DFT (r2SCAN) run on alpha-quartz SiO2 (P3221), B_Si-S_O pair, charge +2, C1 symmetry, local vibrational mode: the 2nd highest of 2, mainly a stretch of O-B (remark: its lab check passed, but had no case like this; may lie within the host's longitudinal optical band) finished: harmonic wavenumber = 1277 cm-1, harmonic wavenumber (¹⁰B in place of ¹¹B at the defect's B) = 1287 cm-1
LAK on r²SCAN geometries run on amorphous In-Ga-Zn oxide (In:Ga:Zn = 1:4:1), Ga atom (bonded to 4 O; 2.84 Å from the defect) at an O vacancy holding one H (charge +1; as H on metal; the missing O was bonded to 3 Ga; nearest metals Ga at 1.8 Å, Ga at 2.0 Å, Ga at 2.1 Å, Ga at 2.8 Å and Ga at 3.4 Å) (remark: such values missed their lab check; a learned potential made the glass) finished: quadrupole coupling C_Q of ⁷¹Ga = -15.4 MHz